Computed values

When NiZnSb (F-43m) is calculated with r²SCAN, from the optical spectrum, the plasma energy of the free electrons is 6.77 eV.

When Al5As3Se3 (Pmm2) (carriers: holes) is calculated with HSE06 with spin-orbit coupling where it matters, averaged at 300 K, over all directions, the mean hole mass in HSE06 is 1.06 mₑ.